r2SCAN run on FeMoO5P [C2/c] finished: E_f = -1.95 eV per atom
PBE run on cryolite-type YNa3Br6 [P2_1/c] finished: E_f = -1.71 eV per atom
PBE run on OsLa6I10 [P-1] finished: E_f = -1.34 eV per atom
r2SCAN run on BeH2 [I-43m] finished: E_f = -0.07 eV per atom [expt.: BeH2 (phase not stated): formation enthalpy = -4.6 kcal/mol (298.15 K)]